Q: What does optB88-vdW give for the neutral point defect Nb_Ta in TiTaNbC3 in P2/m (24-atom cell, from the pure elements) (remark: doubtful: it includes the strain energy of another functional's geometry)?
A: The defect formation energy is 0.23 eV.

Q: What does PBE give for a neutral F interstitial in ZnAl2S4 in Fd-3m (28-atom cell, from the pure elements)?
A: The defect formation energy is -0.20 eV.

Q: What does revTPSS give for the neutral point defect Vac_W in WAl5 in P6_322 (36-atom cell, Al-rich) (remark: doubtful: it includes the strain energy of another functional's geometry)?
A: The defect formation energy is 1.95 eV.

Task: estimate the PET-OMat-S (machine-learned potential) result for the neutral point defect Ru_Pt in Ru2Pt in Immm (27-atom cell, Pt-rich).
Answer: defect formation energy 0.16 eV

Q: What does LDA give for the neutral point defect Vac_Se (next to 3 Mo) in WMoSe2Te2 in P3m1 (24-atom cell, from the pure elements) (remark: doubtful: it includes the strain energy of another functional's geometry)?
A: The defect formation energy is 3.66 eV.

Task: estimate the PBEsol result for the neutral point defect In_Al in InGa2AlO6 in R3 (40-atom cell, from the pure elements).
Answer: defect formation energy 4.21 eV

Q: What does MACE-MPA-0+D3(BJ) (machine-learned potential) give for the neutral point defect Vac_N (site 1 of 2) in HfTiN2Cl2 in Pmm2 (24-atom cell, from the pure elements)?
A: The defect formation energy is 2.36 eV.

Q: What does SevenNet-l3i5+D3(BJ) (machine-learned potential) give for a neutral S vacancy (site 4 of 4) in MoSSe in P3m1 (36-atom cell, from the pure elements)?
A: The defect formation energy is 3.16 eV.

Task: estimate the PBE+D3(BJ) result for the neutral point defect Vac_Sb (site 1 of 4) in a sheet of Bi2Sb4Te9 (30-atom cell, from the pure elements) (remark: doubtful: it includes the strain energy of another functional's geometry).
Answer: defect formation energy 2.46 eV

Q: What does r2SCAN give for the neutral point defect Vac_Sr in BaSr2Ti3O9 in P4/mmm (30-atom cell, from the pure elements) (remark: doubtful: the cell's symmetry or starting geometry may have kept it from a lower structure)?
A: The defect formation energy is 9.78 eV.

Q: What does PBEsol give for the neutral point defect Vac_Ag (8-fold site) in BaAg5 in P6/mmm (36-atom cell, Ag-rich)?
A: The defect formation energy is 0.85 eV.

Task: estimate the SCAN result for the neutral point defect Te_Pb in a sheet of PbSiCTe (36-atom cell, from the pure elements) (remark: doubtful: it includes the strain energy of another functional's geometry).
Answer: defect formation energy 0.05 eV

Q: What does PBE give for the neutral point defect Ni_Al (site 2 of 4) in NiCu2Al4 in R3m (28-atom cell, from the pure elements)?
A: The defect formation energy is -0.80 eV.

Q: What does SevenNet-0 (machine-learned potential) give for the neutral point defect Cu_i in CuHfTiSb3 in Pmm2 (24-atom cell, from the pure elements)?
A: The defect formation energy is 0.45 eV.

Task: estimate the PBE+D3(BJ) result for the neutral point defect Mo_Nb (site 1 of 2) in Nb2MoReS8 in Pmm2 (24-atom cell, from the pure elements).
Answer: defect formation energy 0.40 eV

Task: estimate the LDA result for a neutral Pd vacancy (4-fold site) in Pd6Si2Ge in P3 (27-atom cell, from the pure elements) (remark: doubtful: it includes the strain energy of another functional's geometry).
Answer: defect formation energy 1.72 eV

Q: What does rSCAN give for the neutral point defect Vac_Se in 2H-ZnSe (36-atom cell, Se-rich) (remark: doubtful: it includes the strain energy of another functional's geometry)?
A: The defect formation energy is 3.85 eV.

Task: estimate the MACE-MPA-0+D3(BJ) (machine-learned potential) result for the neutral point defect Ag_i in NaCl-type AgCl (32-atom cell, Ag-rich).
Answer: defect formation energy 1.14 eV

Q: What does SevenNet-l3i5+D3(BJ) (machine-learned potential) give for a neutral Ga vacancy in zinc-blende GaP in F-43m (32-atom cell, P-rich)?
A: The defect formation energy is 2.21 eV.

Task: estimate the r2SCAN+rVV10 result for the neutral point defect Si_C (site 3 of 3) in SnSi5C6 in C2 (36-atom cell, from the pure elements) (remark: doubtful: it includes the strain energy of another functional's geometry).
Answer: defect formation energy 3.40 eV

Task: estimate the PBEsol result for the neutral point defect Vac_Cu (next to 12 Cu) in Cu7Ni in Fm-3m (32-atom cell, Ni-rich).
Answer: defect formation energy 1.21 eV

Task: estimate the PBEsol result for the neutral point defect Vac_Sn in HfSnTe4 in I-4 (under -1.2% of biaxial strain in the (001) plane, 30-atom cell, from the pure elements) (remark: doubtful: it includes the strain energy of another functional's geometry).
Answer: defect formation energy 1.01 eV

Task: estimate the SCAN result for the neutral point defect Ge_Sn (site 2 of 2) in SnGe2 in P3m1 (24-atom cell, Ge-rich) (remark: doubtful: it includes the strain energy of another functional's geometry).
Answer: defect formation energy 0.34 eV

Task: estimate the PBE result for the neutral point defect Al_Sc (site 2 of 3) in Sc2AlN3 in P2/m (24-atom cell, from the pure elements).
Answer: defect formation energy 1.58 eV